With transition-state theory on r2SCAN+rVV10, we obtain for the reaction O-H* + Ru(acac)3 → O-Ru(acac)2* + Hacac (Ru(acac)3 = tris(acetylacetonato)ruthenium) at a full inhibitor layer of bis(dimethylamino)dimethylsilane (bound by SiMe2(NMe2)2 + H* → SiC4H12N* + C2H7N; 2.1 per nm²), less one molecule per cell, on amorphous SiO2 with 4.1 OH per nm² (1.45 nm² cell, gas at 10 Pa) (remark: not checked against measurements; one patch of a glass that a learned potential made; the reference layer relaxed to a lower form; the slab has a lower form; with estimated vibrations) a log10 of the prefactor of desorption of the gaseous product in s⁻¹ at 250 °C of 19.1.